* a free-standing (101) film of 8 cation layers cut from polar orthorhombic (Pca21) Hf0.5Zr0.5O2, polar axis c, Hf and Zr in alternate planes, 1×2 cell, with 1 × (OH⁻ added on the positive face and H⁺ added on the negative face) per 74 Å² cell: r²SCAN+rVV10 (remark: not checked against measurements; includes the effect of the field from its faces' net charge) half the slab's total excess 2D stress along the 5.04 Å lattice vector (tensile positive) -1.14 N/m, surface excess stress per side of the slab, at right angles to the 5.04 Å cell axis (negative if compressive) 3.37 N/m, abs. excess shear stress (per face, along the 5.04 Å cell axis) 0.29 N/m